A Si atom (bonded to 3 H and N, and to 2 Ni of the surface) of intact adsorbed SiH3(NEt2) on bare NiSi(010), in the setting Pnma, whose b is the shortest axis (coverage 0.89 per nm²) was studied in PBEsol ΔSCF on r2SCAN+rVV10 geometries (remark: not checked against measurements; the thin slab distorts; the surface is metastable, as it has a lower form), where its core-level Si 2p3/2 binding-energy shift (relative to Si bonded to 3 H and N in gaseous SiH3(NEt2), after adding the adsorbate-free surface's work function) equals -0.79 eV.
Within r2SCAN ΔSCF on r2SCAN+rVV10 geometries, a Si atom (bonded to 4 H, and to 2 Cu of the surface) of intact adsorbed SiH4 on pristine Cu(100) (coverage 0.99 per nm²) (remark: not checked against measurements; at best metastable, as a reacted form is lower) is found to have an E<sub>B</sub>(Si 2p3/2) + Φ(adsorbate-free surface) − E<sub>B</sub>(Si 2p3/2 of Si bonded to 4 H in gas-phase SiH<sub>4</sub>) of -2.40 eV, a Si 2p3/2 binding-energy shift excluding final-state relaxation, with the pre-adsorption surface work function added (reference: Si bonded to 4 H in gas-phase SiH<sub>4</sub>) of 1.11 eV and a final-state (FS) term of the Si 2p3/2 CLS (ref. Si bound to 4 H in SiH<sub>4</sub> gas, adsorbate-free surface WF added) of -3.51 eV.
Within r2SCAN ΔSCF on r2SCAN+rVV10 geometries, a Si atom (bonded to 2 H and 2 N, and to O of the surface) of intact adsorbed SiH2(NHtBu)2 on amorphous InGaZnO<sub>4</sub> with 6.9 OH groups/nm² (coverage 0.43 per nm²) (remark: not checked against measurements; one small patch, and a learned potential made the glass; the surface is metastable, as it has a lower form; a bond of the surface opens) is found to have a core-level Si 2p3/2 binding-energy shift (relative to Si bonded to 2 H and 2 N in gaseous SiH2(NHtBu)2) of -0.80 eV, an initial-state part of the Si 2p3/2 shift (relative to Si bonded to 2 H and 2 N in gaseous SiH2(NHtBu)2) of 0.45 eV and a final-state (screening) part of the Si 2p3/2 shift (relative to Si bonded to 2 H and 2 N in gaseous SiH2(NHtBu)2) of -1.25 eV.
A Si atom (in Cl3Si; bonded to 3 Cl, and to 3 Co of the surface) of the adsorbed product of the step SiCl4 → SiCl3* + Cl* on pristine Co(0001) (coverage 1.19 per nm²) was studied in PBEsol ΔSCF on r2SCAN+rVV10 geometries (remark: not checked against measurements; the product may have lower forms), where its E<sub>B</sub>(Si 2p3/2) + Φ(adsorbate-free surface) − E<sub>B</sub>(Si 2p3/2 of Si bonded to 4 Cl in gas-phase SiCl<sub>4</sub>) equals -3.58 eV.
A Si atom (bonded to 3 H and Cl, and to Ti of the surface) of intact adsorbed SiH3Cl on bare C54-TiSi2(001) (coverage 0.64 per nm²) was studied in r2SCAN ΔSCF on r2SCAN+rVV10 geometries (remark: not checked against measurements; the thin slab distorts; the surface is metastable, as it has a lower form; at best metastable, as a reacted form is lower), where its ΔBE(Si 2p3/2) vs. Si bonded to 3 H and Cl in SiH<sub>3</sub>Cl(g) (adsorbate-free surface work function added) equals -3.84 eV, its initial-state part of the Si 2p3/2 shift (relative to Si bonded to 3 H and Cl in gaseous SiH3Cl, after adding the adsorbate-free surface's work function) equals -0.44 eV and its final-state (screening) part of the Si 2p3/2 shift (relative to Si bonded to 3 H and Cl in gaseous SiH3Cl, after adding the adsorbate-free surface's work function) equals -3.40 eV.
A Si atom (in SiH; bonded to H, and to 3 Pd of the surface; one of 2 alike) of reacted Si2H6 (split into 2 × SiH (on Pd) and 4 × H (on Pd)) on pristine Pd(111) (coverage 0.95 per nm²) was studied in r2SCAN ΔSCF on r2SCAN+rVV10 geometries (remark: not checked against measurements; other products may be lower), where its Si 2p3/2 CLS (reference: Si bonded to 3 H and Si in Si<sub>2</sub>H<sub>6</sub> gas, adsorbate-free surface WF added) equals -1.76 eV, its Si 2p3/2 core-level shift in the initial-state approximation (referenced to Si bonded to 3 H and Si in gas-phase Si<sub>2</sub>H<sub>6</sub>, with the pre-adsorption work function added) equals 1.80 eV and its screening contribution to the Si 2p3/2 binding energy shift with respect to Si bound to 3 H and Si in gaseous Si<sub>2</sub>H<sub>6</sub> (adsorbate-free surface work function added) equals -3.56 eV.
A Si atom (in a molecule with no bond to the surface; bonded to 2 H and 2 N) of intact adsorbed SiH2(NEt2)2 on NH<sub>2</sub>/NH-terminated β-Si<sub>3</sub>N<sub>4</sub>(0001) with 6.0 NH<sub>2</sub> nm⁻² and 6.0 NH nm⁻² (coverage 0.67 per nm²) was studied in PBEsol ΔSCF on r2SCAN+rVV10 geometries (remark: not checked against measurements), where its silicon 2p3/2 core-level binding-energy shift relative to gas-phase BDEAS Si bonded to 2 H and 2 N equals -0.72 eV.
Within PBEsol ΔSCF on r2SCAN+rVV10 geometries, a Si atom (bonded to 3 C and Cl) of intact adsorbed SiMe3Cl on bare zinc-blende ZnS(110) (coverage 0.82 per nm²) (remark: not checked against measurements) is found to have a Si 2p3/2 BE shift referenced to Si attached to 3 C and one Cl in chlorotrimethylsilane vapor of -0.07 eV.
Within HSE06 ΔSCF on r2SCAN+rVV10 geometries, a Si atom (bonded to 4 O, and to O of the surface) of intact adsorbed Si(OEt)4 on bare MgO(100) (coverage 0.71 per nm²) (remark: not checked against measurements) is found to have a core-level Si 2p3/2 binding-energy shift (relative to Si bonded to 4 O in gaseous Si(OEt)4) of -0.42 eV.
A Si atom (in C3H9Si; bonded to 3 C, and to O of the surface) of reacted SiMe3Cl (split into C3H9Si (on O) and Cl (on Y)) on fluorinated bixbyite-type Y<sub>2</sub>O<sub>3</sub>(111) with 3.1 F atoms/nm² in bridge sites (coverage 0.52 per nm²) was studied in HSE06 ΔSCF on r2SCAN+rVV10 geometries (remark: not checked against measurements; other products may be lower), where its Si 2p3/2 BE shift referenced to Si attached to 3 C and one Cl in chlorotrimethylsilane vapor equals -1.04 eV.
A Si atom (in a molecule with no bond to the surface; bonded to 3 H and N) of intact adsorbed SiH3(NEt2) on α-cristobalite SiO2(101) with 4.9 single silanols per nm² (coverage 0.61 per nm²) was studied in PBEsol ΔSCF on r2SCAN+rVV10 geometries (remark: not checked against measurements), where its core-level Si 2p3/2 binding-energy shift (relative to Si bonded to 3 H and N in gaseous SiH3(NEt2)) equals 0.24 eV.
Within PBEsol ΔSCF on r2SCAN+rVV10 geometries, a Si atom (bonded to 2 H and 2 N, and to O of the surface) of intact adsorbed SiH2(NHtBu)2 on pristine monoclinic ZrO<sub>2</sub>(-111) (coverage 0.75 per nm²) (remark: not checked against measurements) is found to have a core-level Si 2p3/2 binding-energy shift (relative to Si bonded to 2 H and 2 N in gaseous SiH2(NHtBu)2) of 0.22 eV.
Within HSE06 ΔSCF on r2SCAN+rVV10 geometries, a Si atom (in ClH2Si; bonded to 2 H and Cl, and to O of the surface) of the adsorbed product of the step O-H* + SiH2Cl2 → O-SiH2Cl* + HCl on OH-terminated anatase TiO<sub>2</sub>(001) (4.7 terminal OH nm⁻²) (coverage 0.78 per nm²) (remark: not checked against measurements; the real surface's full reconstruction is left out; the product may have lower forms) is found to have a Si 2p3/2 core-level shift relative to Si bonded to 2 H and 2 Cl in gas-phase SiH<sub>2</sub>Cl<sub>2</sub> of -1.49 eV.
A Si atom (bonded to 3 H, and to Ir of the surface) of intact adsorbed SiH3 on pristine Ir(111) (coverage 0.98 per nm²) was studied in RPBE ΔSCF on r2SCAN+rVV10 geometries (remark: not checked against measurements; at best metastable, as a reacted form is lower), where its E<sub>B</sub>(Si 2p3/2) + Φ(adsorbate-free surface) − E<sub>B</sub>(Si 2p3/2 of Si bonded to 4 H in gas-phase SiH<sub>4</sub>) equals -2.85 eV.
Within RPBE ΔSCF on r2SCAN+rVV10 geometries, a Si atom (bonded to 2 H and 2 I, and to Al of the surface) of intact adsorbed SiH2I2 on pristine Al(111) (coverage 0.91 per nm²) (remark: not checked against measurements) is found to have a Si 2p3/2 CLS (reference: Si bonded to 2 H and 2 I in SiH<sub>2</sub>I<sub>2</sub> gas, adsorbate-free surface WF added) of -3.89 eV.
Within r2SCAN ΔSCF on r2SCAN+rVV10 geometries, a Si atom (in I3Si; bonded to 3 I, and to O of the surface) of reacted SiI4 (split into I3Si (on O) and I (on Hf)) on amorphous HfO<sub>2</sub> with 6.7 OH groups/nm² (coverage 0.84 per nm²) (remark: not checked against measurements; one small patch, and a learned potential made the glass; other products may be lower) is found to have a Si 2p3/2 XPS peak shift in binding energy, referenced to Si with 4 bonded I neighbours in SiI<sub>4</sub> vapour of -1.93 eV, a Si 2p3/2 BE shift, initial-state part (reference: Si bonded to 4 I in gas-phase SiI<sub>4</sub>) of -1.13 eV and a final-state term of ΔBE(Si 2p3/2) vs. gas-phase SiI<sub>4</sub> (reference Si bonded to 4 I) of -0.80 eV.
Within RPBE ΔSCF on r2SCAN+rVV10 geometries, a Si atom (in Cl3Si; bonded to 3 Cl, and to N of the surface) of the adsorbed product of the step N-H* + SiCl4 → N-SiCl3* + HCl on NH/TiN(111) (1 ML, bulk-continuation N sites) (coverage 1.08 per nm²) (remark: not checked against measurements; an idealized termination; the product may have lower forms) is found to have an E<sub>B</sub>(Si 2p3/2) + Φ(adsorbate-free surface) − E<sub>B</sub>(Si 2p3/2 of Si bonded to 4 Cl in gas-phase SiCl<sub>4</sub>) of -4.86 eV.
Within PBEsol ΔSCF on r2SCAN+rVV10 geometries, a Si atom (in C4H10O2Si; bonded to 2 O, and to 2 O of the surface) of the adsorbed product of the step O-H* + O-Si(OEt)3* → (O)2Si(OEt)2* + EtOH (earlier: Si(OEt)4 binds at O-H and loses OEt as EtOH) on hydroxylated α-Al2O3(0001), with 15.3 bridging OH per nm² (coverage 0.73 per nm²) (remark: not checked against measurements; the product may have lower forms) is found to have a core-level Si 2p3/2 binding-energy shift (relative to Si bonded to 4 O in gaseous Si(OEt)4) of -1.11 eV.
A Si atom (bonded to 2 H and 2 N) of intact adsorbed SiH2(NHtBu)2 on bare Ru(0001) (coverage 0.63 per nm²) was studied in r2SCAN ΔSCF on r2SCAN+rVV10 geometries (remark: not checked against measurements; at best metastable, as a reacted form is lower), where its core-level Si 2p3/2 binding-energy shift (relative to Si bonded to 2 H and 2 N in gaseous SiH2(NHtBu)2, after adding the adsorbate-free surface's work function) equals -0.26 eV, its initial-state part of the Si 2p3/2 shift (relative to Si bonded to 2 H and 2 N in gaseous SiH2(NHtBu)2, after adding the adsorbate-free surface's work function) equals 1.05 eV and its final-state (screening) part of the Si 2p3/2 shift (relative to Si bonded to 2 H and 2 N in gaseous SiH2(NHtBu)2, after adding the adsorbate-free surface's work function) equals -1.31 eV.